DFT results

formula & symmetry & system & theory & result \\
\hline
AuGeAs2 & C2/m & (100) biaxial strain, ε∥ = +3%, ε⊥ = 0 & DFT-PBEsol & electronic DOS in a window of about ±0.2 eV centered on the Fermi energy 0.315 states/eV per atom; average band velocity magnitude at EF 8.956 10⁵ m/s; elastic strain energy 18.73 meV atom⁻¹; average in-plane normal stress (+ tensile, − compressive) 4.738 GPa \\
InGa2PSb2 & P3m1 & at 2 GPa & rMS-RPBEl & electronic DOS in a window of about ±0.2 eV centered on the Fermi energy 0.077 states/eV per atom \\